NiFe3Sn2(PO4)6 (R3) was studied in r2SCAN+U shifted to the HSE06 gap, where its real part of the refractive index at 589 nm with the electric field perpendicular to c equals 1.84 and its refractive index nc at 589 nm equals 1.82.
Cu1 Se3 Sn1 Y1 (P2₁/m, No. 11) was studied in r2SCAN+rVV10 shifted to the HSE06 gap, where its index of refraction at 589 nm approximately perpendicular to the bc-plane equals 3.38, its refractive index for 589 nm light polarised parallel to the b-axis equals 3.73 and its RI at 589 nm (4° from the c axis) equals 3.99.
Hg3O(AsO4) (P21/c) was studied in r2SCAN shifted to the HSE06 gap, where its refractive index at 589 nm in a direction 15° from the a axis equals 2.18, its RI at 589 nm (17° from the c axis) equals 2.36 and its refractive index for 589 nm light polarised parallel to the b-axis equals 2.44.
Within r2SCAN+rVV10 shifted to the HSE06 gap, C₁₂H₇FO₃ (P1̄, No. 2) is found to have a refractive index at 589 nm in a direction 29° from the a axis of 1.51, a refractive index n at 41° from [010] (λ = 589 nm) of 2.02 and a RI at 589 nm (26° from the c axis) of 2.29.